Computed values

monoclinic Ba5 C2 F2 (C2/m) was studied in DFT (r2SCAN), where its mean atomic volume equals 36 Å^3/atom. rhombohedral Co1 Fe4 Nb2 Zr1 (R3m) was studied in DFT (r2SCAN), where its net spin moment equals 1.2 μB per atom.